First-principles data

Z-phase CrNTa / DFT (PBEsol) / average DOS within approximately ±0.2 eV of the Fermi level: 0.363 states/eV per atom
(11-20) NSnTi₂ surface in No. 194, 7.8 Å film / r2SCAN+SOC / average DOS within approximately ±0.2 eV of the Fermi level: 0.553 states/eV per atom